{"compound": "Ba3Ag4Au2", "space_group": "C2/m, #12", "system": "(010) surface, top layer Ba3Ag4Au2, then Ba3Ag4Au2", "method": "r²SCAN", "γ_surf [J/m^2]": 0.7}
{"compound": "DyFe2Ge2", "space_group": "I4/mmm", "system": "(103) surface, ending in Fe over Ge", "method": "r²SCAN", "γ_surf [J/m^2]": 1.2}
{"compound": "Na2Mn(NH2)4", "space_group": "P21/c, #14", "system": "(010) surface, top layer a half layer of H, then H, H, N, H, N, Na, H, Mn, N, NaH, H, N, H, H, N, H, NaH, N, Mn, H, Na, N, H, N, H, H, 2 H and H", "method": "r²SCAN", "γ_surf [J/m^2]": 0.1}
{"compound": "RbSbO2", "space_group": "C2/c, #15", "system": "(11-1) surface, top layer O, then Sb", "method": "r²SCAN", "γ_surf [J/m^2]": 0.3}
{"compound": "Zn2GaPN4", "space_group": "I-4, #82", "system": "(110) surface, top layer a half layer of ZnGa, then N", "method": "r²SCAN", "γ_surf [J/m^2]": 2.8}
{"compound": "Ag2SeO4 (silver selenate)", "space_group": "Fddd, #70", "system": "(010) surface, top layer 2 O, then Ag", "method": "r²SCAN", "γ_surf [J/m^2]": 0.4}
{"compound": "GdCuO2", "space_group": "R-3m, #166", "system": "(01-12) surface, top layer O, then GdCu", "method": "r²SCAN", "γ_surf [J/m^2]": 0.7}
{"compound": "MnFe3Al2", "space_group": "Cmmm", "system": "(010) surface, ending in FeAl over MnFe", "method": "r²SCAN", "γ_surf [J/m^2]": 1.8}
{"compound": "BaMnP2O7", "space_group": "P-1, #2", "system": "(001) surface, top layer BaO, then PO2", "method": "r2SCAN+U", "γ_surf [J/m^2]": 0.7}
{"compound": "SrMn2Sb2", "space_group": "P-3m1", "system": "(10-12) surface, ending in Sb over Mn", "method": "r2SCAN+rVV10", "γ_surf [J/m^2]": 0.8}
{"compound": "Ca2In9Ga", "space_group": "P4/mmm", "system": "(001) surface, ending in half a plane of InGa over 2 In", "method": "r²SCAN", "γ_surf [J/m^2]": 0.4}
{"compound": "Sr2V3O8", "space_group": "C2/m, #12", "system": "(100) surface, top layer Sr, then 4 O", "method": "r2SCAN+U", "remark": "The ionisation energy lies outside the usual range, so it may be wrong", "γ_surf [J/m^2]": 1.0}
{"compound": "InSbSe3", "space_group": "Pnma, #62", "system": "(102) surface, top layer Se, then InSbSe", "method": "r2SCAN+rVV10", "γ_surf [J/m^2]": 0.3}
{"compound": "Chevrel-phase BaMo6S8", "system": "(10-11) surface, top layer a half layer of Ba, then S", "method": "r²SCAN", "γ_surf [J/m^2]": 0.5}
{"compound": "BiTaO4 (bismuth tantalate)", "space_group": "Pnc2, #30", "system": "(100) surface, top layer a half layer of Bi, then O", "method": "r²SCAN", "γ_surf [J/m^2]": 0.6}
{"compound": "β-brass (CuZn)", "space_group": "Pm-3m", "system": "(111) surface, ending in half a plane of Zn over Cu", "method": "r²SCAN", "γ_surf [J/m^2]": 1.6}
{"compound": "UPdSb", "space_group": "P63/mmc, #194", "system": "(10-10) surface, top layer PdSb, then 2 U", "method": "r²SCAN", "γ_surf [J/m^2]": 1.3}
{"compound": "β-manganese selenide", "system": "(110) surface, top layer MnSe, then MnSe", "method": "r²SCAN", "γ_surf [J/m^2]": 0.5}
{"compound": "Y2ScN3", "space_group": "P-3m1, #164", "system": "(10-12) surface, top layer Y2ScN3, then Y2ScN3", "method": "r²SCAN", "γ_surf [J/m^2]": 1.1}
{"compound": "FeNi", "space_group": "C2/m, #12", "system": "(100) surface, top layer FeNi, then FeNi", "method": "r²SCAN", "γ_surf [J/m^2]": 2.2}
{"compound": "MnSnGeO6", "space_group": "P42nm, #102", "system": "(110) surface, top layer 2 O, then O", "method": "r2SCAN+U", "γ_surf [J/m^2]": 1.1}
{"compound": "cubic perovskite ScRh3B", "system": "(110) surface, top layer a half layer of Rh, then ScRhB", "method": "r²SCAN", "γ_surf [J/m^2]": 2.3}
{"compound": "Pt2CuZn", "space_group": "I4/mmm, #139", "system": "(101) surface, top layer a half layer of Zn, then Pt", "method": "r²SCAN", "γ_surf [J/m^2]": 2.0}
{"compound": "Nb2CrB2", "space_group": "P4/mbm, #127", "system": "(201) surface, top layer B, then Nb", "method": "r²SCAN", "γ_surf [J/m^2]": 3.1}
{"compound": "TaNbSi2As2", "space_group": "P4mm, #99", "system": "(100) surface, top layer a half layer of TaSiAs, then NbSiAs", "method": "r²SCAN", "γ_surf [J/m^2]": 2.1}
{"compound": "C28H28CdCl2N8", "space_group": "P-1, #2", "system": "(100) surface, top layer a half layer of H, then CH, CH (out of C2H3Cl), C (out of 3 C), H, C, CH, 2 C (out of 3 C), CH2Cl (out of C2H3Cl), H, H, H, C2N2, a half layer of H and H", "method": "r2SCAN+rVV10", "γ_surf [J/m^2]": 0.2}
{"compound": "C40 TaSi2", "space_group": "P6222", "system": "(0001) surface, ending in TaSi2 over TaSi2", "method": "r²SCAN", "γ_surf [J/m^2]": 2.5}
{"compound": "Ta5GeB2", "space_group": "I4/mcm, #140", "system": "(101) surface, top layer a half layer of Ta, then Ta and B", "method": "r²SCAN", "γ_surf [J/m^2]": 3.4}
{"compound": "ScRhSi", "space_group": "Pnma", "system": "(001) surface, ending in Sc over Si", "method": "r²SCAN", "γ_surf [J/m^2]": 2.0}
{"compound": "B2 WMo", "system": "(110) surface, top layer WMo, then WMo", "method": "r²SCAN", "γ_surf [J/m^2]": 3.3}
{"compound": "Hf5S8", "space_group": "C2/m, #12", "system": "(20-1) surface, top layer a half layer of Hf, then 4 S", "method": "r²SCAN", "γ_surf [J/m^2]": 0.7}
{"compound": "Ca (calcium)", "space_group": "Im-3m, #229", "system": "(110) surface, top layer Ca, then Ca", "method": "r²SCAN", "γ_surf [J/m^2]": 0.5}